DFT results

rhombohedral SrPbPt2F12 (space group R-3m); SevenNet-0 (machine-learned potential); excess enthalpy over a mechanical mixture of R-3m PbPtF6 and R-3m SrPtF6: -0.862 meV per atom